First-principles data

hybrid DFT (HSE06) predicts that BaPtZn in P6_3/mmc (remark: doubtful) has a density of states within about 0.4 eV of the Fermi level of 0.322 states/eV per atom. DFT (PBEsol) gives YCuAl in P-62m a density of states within about 0.4 eV of the Fermi level of 0.544 states/eV per atom. N12 predicts that the neutral carbon vacancy (V_{C}) in Zr3AlCN in P-3m1 (simulation box of 36 atoms) has a density of states within about 0.4 eV of the Fermi level of 0.455 states/eV per atom. DFT (r2SCAN) predicts that a substitutional zinc impurity at the copper site (Zn_{Cu}) in Ni3CuAl6 in P3m1 (substituted fraction x = 1/4) has a density of states within about 0.4 eV of the Fermi level of 0.207 states/eV per atom. hybrid DFT (HSE06) predicts that W substituting for Ti (next to 1 Rh and 12 Ti) in Ti5Rh in P4/mmm (1 in 20) has a density of states within about 0.4 eV of the Fermi level of 0.759 states/eV per atom. DFT (PBEsol) predicts that TaMo4Si3 in C2/c has a density of states within about 0.4 eV of the Fermi level of 0.631 states/eV per atom. HISS gives Sr4Sn2Bi5 in P-1 a density of states within about 0.4 eV of the Fermi level of 0.383 states/eV per atom. DFT (PBEsol) gives U2Ir2Sn in P4/mbm a density of states within about 0.4 eV of the Fermi level of 2.130 states/eV per atom, a spin polarisation near the Fermi level of 44.61 % and a largest spin moment on one atom of 0.846 μB. r2SCAN+SOC gives the neutral nitrogen vacancy (V_{N}) in Ba2IrAgN in P4/mmm (simulation box of 30 atoms) a density of states within about 0.4 eV of the Fermi level of 0.442 states/eV per atom. vdW-DF3-opt2 gives Hf2Ti6C5 in Cm a density of states within about 0.4 eV of the Fermi level of 0.503 states/eV per atom. MS1 gives C substituting for B in NiB in Cmcm (12.5% C) a density of states within about 0.4 eV of the Fermi level of 0.314 states/eV per atom. OFR2 predicts that a substitutional scandium impurity at the nickel site (Sc_{Ni}) in dinickel boride in I4/mcm (substituted fraction x = 1/16) has a density of states within about 0.4 eV of the Fermi level of 0.564 states/eV per atom.